Simulation summary

clean m-ZrO$_{2}$($\bar{1}$11), C atom (bonded to 2 H, C and Al; C-C 1.54 Å, C-Al 1.98 Å) of intact adsorbed AlEt3, at a coverage of 0.75/nm² / HSE06 ΔSCF on r²SCAN+rVV10 geometries (remark: its lab check passed, but had no case like this) / E$_{B}$(C 1s) (adsorbate-free surface E$_{vac}$ = 0, calibrated to one experimental line) 288.03 eV
amorphous Al$_{2}$O$_{3}$ bearing 7.2 OH groups per square nanometer, C atom (in C12H31MoN4; bonded to 3 H and N; C-N 1.46 Å; one of 3 alike) of reacted Mo(NtBu)2(NMe2)2 (turned into C12H31MoN4 (with H from the slab, on O)), at a coverage of 0.45/nm² / PBEsol ΔSCF on r²SCAN+rVV10 geometries (remark: its lab check passed, but had no case like this; one small patch, and a learned potential made the glass; the surface is metastable, as it has a lower form; other products may be lower) / E$_{B}$(C 1s) (adsorbate-free surface E$_{vac}$ = 0, calibrated to one experimental line) 290.53 eV